{"formula": "In6Te4SeS", "sg": "Cm", "xc": "PBEsol+D3(BJ)", "remark": "doubtful: it includes the strain energy of another functional's geometry", "energy of mixing from In6Se5S and In6Te5S in the Cm structure [meV/atom]": 7.456}
{"formula": "In6Te2Se3S", "sg": "Cm", "xc": "PBEsol+D3(BJ)", "remark": "doubtful: it includes the strain energy of another functional's geometry", "energy of mixing from In6Se5S and In6Te5S in the Cm structure [meV/atom]": 8.448}